K2CaPbCl6 (Fm-3m) / PBEsol+D3(BJ) / orientationally averaged effective hole mass (harmonic average): 1.013 m0